Q: What does PBE give for a neutral Si-on-C antisite (site 1 of 3) in Si5C3Ge2 (Cm) (30-atom cell)?
A: The mean outward relaxation of the nearest neighbours around the defect is 0.301 angstrom and the max. displacement of host atoms is 0.424 angstrom.

Q: What does PBEsol give for a neutral vacancy on the Cl sublattice (V_Cl) (6-fold site) in Li6ZnCl8 (#225) (30-atom supercell)?
A: The mean outward relaxation of the nearest neighbours around the defect is -0.016 angstrom and the max. displacement of host atoms is 0.020 angstrom.

Q: What does PBEsol give for a neutral Ga vacancy (site 1 of 2) in InGaAlN3 (P3m1) (36-atom cell)?
A: The mean outward relaxation of the nearest neighbours around the defect is 0.293 angstrom and the max. displacement of host atoms is 0.408 angstrom.

Q: What does PBEsol give for a neutral vacancy on the Ge sublattice (V_Ge) (site 5 of 9) in Ge9Si (#160) (30-atom supercell)?
A: The mean outward relaxation of the nearest neighbours around the defect is -0.420 angstrom and the max. displacement of host atoms is 0.441 angstrom.